HfPdCuSn (space group No. 216)
functional: HSE06
B_0: 145 GPa

BeZn₅Se₆ (space group No. 156)
functional: PBEsol
B_0: 67 GPa

SeP₂O₆F₂ (space group No. 147)
functional: SevenNet-l3i5+D3(BJ) (machine-learned potential)
B_0: 31 GPa

LaCuAl₆ (space group No. 123)
functional: PET-MAD-S 1.6 (machine-learned potential)
B_0: 81 GPa

Ir₄Cu₅Pd (space group No. 10)
functional: PET-MAD-S 1.6 (machine-learned potential)
B_0: 195 GPa

MgFePt₂ (space group No. 123)
functional: SevenNet-l3i5 (machine-learned potential)
remark: doubtful: it relaxed to a cell whose proportions differ from the given one's by over 8%
B_0: 208 GPa

CsTlInNbTe4 (space group I222)
functional: PBEsol
B_0: 17 GPa

MgTiAg₄ (space group No. 65)
functional: PBEsol
B_0: 111 GPa

NiAgIn₄ (space group No. 123)
functional: SevenNet-l3i5 (machine-learned potential)
B_0: 56 GPa

Zr₂O (space group No. 164)
functional: r2SCAN
B_0: 172 GPa

LaNiAs (space group No. 109)
functional: PBEsol
B_0: 108 GPa

NiGeF₆ (space group No. 148)
functional: r2SCAN
B_0: 42 GPa

BaCd₂C₃N₆ (space group No. 12)
functional: PBEsol
B_0: 78 GPa

Ta₂VCrCo₂ (space group No. 12)
functional: HSE06
B_0: 258 GPa

Mo₆N (space group No. 162)
functional: PBEsol
B_0: 281 GPa

LiSc₂TaO₆ (space group No. 14)
functional: MACE-MPA-0 (machine-learned potential)
B_0: 107 GPa

CsLuSTe (space group No. 160)
functional: PBEsol
B_0: 38 GPa

CaRh2GaSi (space group I4mm)
functional: HSE06
B_0: 113 GPa

Rb₄HIBr₂ (space group No. 10)
functional: optB88-vdW
B_0: 13 GPa

Eu₂Bi₃ (space group No. 71)
functional: r2SCAN
B_0: 41 GPa

RbCdIrIBr₃Cl₂ (space group No. 1)
functional: PET-MAD-S 1.6 (machine-learned potential)
B_0: 16 GPa

Ba₂CrO₄ (space group No. 139)
functional: r2SCAN
B_0: 94 GPa

La₂CuPS₅ (space group No. 46)
functional: PBEsol
B_0: 69 GPa

TiRu3B (space group Pm-3m)
functional: PBEsol
B_0: 264 GPa

Ra₃Sr₃S₅O (space group No. 8)
functional: PET-MAD-S 1.6+D3(BJ) (machine-learned potential)
B_0: 39 GPa

Sc₆RhP₂ (space group No. 189)
functional: PET-OMat-S (machine-learned potential)
B_0: 86 GPa

VWP₂ (space group No. 26)
functional: PET-MAD-S 1.6 (machine-learned potential)
B_0: 171 GPa

Ta2CrMnCo2 (space group C2/m)
functional: SevenNet-0 (machine-learned potential)
B_0: 183 GPa

In₆N₂P₂SbAs (space group No. 1)
functional: PET-MAD-S 1.6 (machine-learned potential)
B_0: 74 GPa

LuScS₂BrCl (space group No. 25)
functional: LDA
B_0: 32 GPa

Sr2GaBiO6 (space group C2/m)
functional: PBEsol
B_0: 138 GPa

Hf2Se3Te (space group P3m1)
functional: HSE06+D3(BJ)
B_0: 40 GPa